Simulation summary

Task: estimate the harmonic transition-state theory on optB88-vdW//rev-vdW-DF2 result for the reaction Ir(cod)(Cp)* + O* → Ir(cyclo[CCH2CH2CHCHCH2CH2CH])(Cp)* + OH* on Ir(211) precovered with 7.7 O per nm² (1.82 nm² cell, cod: 1,5-cyclooctadiene) (remark: the same calculation in rev-vdW-DF2 missed its lab check on clean surfaces' barriers; may be too fast, as any rise to the separated fragments isn't counted).
Answer: common logarithm of the rate constant of the forward reaction in s⁻¹ per site, at 200 °C and unit coverages 4.0, common logarithm of the rate constant of the forward reaction in s⁻¹ per site, at 300 °C and unit coverages 5.7 and common logarithm of the rate constant of the forward reaction in s⁻¹ per site, at 400 °C and unit coverages 6.8

Q: What does HSE06-D3(BJ)//r2SCAN+rVV10 give for the reaction Hf(dmae)* + F* + Hdmae(g) → Hf(dmae)2* + HF(g) (dmae = 2-dimethylaminoethoxide) at a top Hf atom (originally bonded to 6 F; already out on the surface, 6.3 Å from its lattice site) on fluorinated monoclinic HfO2(-111), with 18.3 F per nm² (in a rebuilt form of the surface, 1.31 nm² cell) (remark: not checked against measurements; includes a rearrangement of the surface; the last uptake includes an O atom's return to its site; the surface has many rebuilt forms, and lower ones may exist; the surface is metastable, as it has a lower form)?
A: The reaction energy of ligand uptake is -0.95 eV.